Simulation summary

Within r2SCAN, the neutral point defect V_{Sc} in Ir5Sc2B2Si in P4/mbm, #127 (40-atom simulation cell, with respect to the elemental phases) is found to have an energy of formation of 4.04 eV.

Within r2SCAN, the point defect F_{O} (site 2 of 3) in GaBi3O6 in P2_1/c, #14 (1 out of 24) (remark: doubtful: it includes the strain energy of another functional's geometry) is found to have a substitution energy E_sub of -0.66 eV.

The (110) surface of half-Heusler HfPtPb in F-43m (4.5 Å film) was studied in HISS, where its theoretical direct gap Eg,dir equals 0.547 eV.

Within LDA, the (110) surface of TiVMoCo in F-43m (6.3 Å film) (remark: doubtful: it includes the strain energy of another functional's geometry) is found to have an E_surf of 3.02 J/m².

Within PET-OMat-S (machine-learned potential), IrRu5Ti8 in P1, #1 is found to have an atomic volume of 14.9 Å3/atom.

Within r2SCAN-L, a neutral Be vacancy (site 3 of 3) in Be3Nb in R-3m (48-atom cell) is found to have a DOS within ~0.4 eV of EF of 0.362 states/eV per atom.

NbTaSr2N2O4 in I4, #79 was studied in r2SCAN, where its K0 equals 133 GPa.

Within PBEsol, the neutral point defect Zn_{Ga} in GaZnPdRu in F-43m, #216 (32-atom simulation cell) is found to have a DOS within ~0.4 eV of EF of 0.408 states/eV per atom.

Within PBEsol, Cu4Pt3 in R3, #146 is found to have a lattice parameter a of 6.988 Å, a c-axis length of 6.520 Å, a crystal density of 15.17 g cm⁻³, a ⟨dNN⟩ of 2.601 Å and a mean separation ⟨d⟩ between platinum and its 12 closest neighbors of 2.655 Å.

Within HSE06, the point defect Ni_{Mg} in magnesium oxide (MgO) (1 out of 27) (remark: doubtful: it includes the strain energy of another functional's geometry) is found to have a substitution energy E_sub of 2.56 eV.

SnPtRuSc in I-4m2, #119 was studied in HSE06 (remark: doubtful: it includes the strain energy of another functional's geometry), where its formation energy per atom equals -0.90 eV per atom.

Within HISS, Ga2Au2CaSr in P-3m1, #164 is found to have a theoretical band-gap energy of 0.00 eV.

AlRuSrO6 in P312, #149 was studied in PBEsol, where its net magnetization equals 0.10 μ_B/atom.

Within PBEsol, the (11-20) surface of AgIr3Sc4 in R-3m, #166 (6.8 Å slab) is found to have an E_surf of 1.67 J/m².

Within rev-vdW-DF2, SnPt7Sb2 in I4/mmm, #139 is found to have a DOS within ~0.2 eV of EF of 0.246 states/eV per atom.

Within r2SCAN, the (10-10) surface of Sr2Ni4GeSi in P-3m1 (7.0 Å film) is found to have a workfunction of 3.12 eV.

The (100) surface of AuZr2C in Cmcm, #63 (6.5 Å slab) was studied in r2SCAN, where its ⟨dNN⟩ equals 2.318 Å, its slab thickness between the outermost nuclei equals 5.029 Å and its minimum nearest-neighbour distance equals 2.135 Å.

The point defect Pt_{In} in rocksalt indium phosphide (1 out of 16) was studied in r2SCAN+rVV10 (remark: doubtful: it includes the strain energy of another functional's geometry), where its substitution energy E_sub equals -0.67 eV.

MoWGeSi3 in Cmcm, #63 was studied in r2SCAN, where its lattice parameter a equals 4.575 Å, its lattice parameter b equals 7.898 Å, its c-axis length equals 9.163 Å, its crystal density equals 8.761 g cm⁻³, its ⟨dNN⟩ equals 2.599 Å and its minimum nearest-neighbour distance equals 2.575 Å.

RbTbS2 in R-3m was studied in r2SCAN, where its maximum local spin moment equals 5.944 Bohr magnetons.

Within mBEEF, a neutral F interstitial in HPbOI in C2/m (32-atom cell) (remark: doubtful: the cell, or its vacuum, may be too small for this result) is found to have a theoretical largest Eg near the Fermi energy of 1.497 eV.

A sheet of Sb2S3 in P21/c (1 layer) was studied in r2SCAN+rVV10+SOC, where its electron affinity χ equals 3.49 eV.

Within rev-vdW-DF2, the (010) surface of Al5Ti in C2/m, #12 (4.3 Å slab) is found to have a theoretical band-gap energy of 0.00 eV.

Within PBEsol, the (110) surface of ZrAu2Ga in Fm-3m (4.6 Å film) is found to have a workfunction of 4.42 eV.